| crystal | symmetry | functional | ΔE_f [eV per atom] | measured |
|---|---|---|---|---|
| Zr₂TaSb (zirconium tantalum antimonide) | P4/mmm | PBEsol | -0.38 | - |
| Gd2S3-type Y₂O₃ | Pnma | PBEsol | -3.61 | Y2O3 (cubic, Ia-3): formation enthalpy = -455.4 kcal/mol (298 K) |
| ScPd5As | P4/mmm | SCAN+rVV10 | -0.79 | - |
| intermetallic Ca₄ZnSn₂ | R3̄m | PET-OMat-S (machine-learned potential) | -0.56 | - |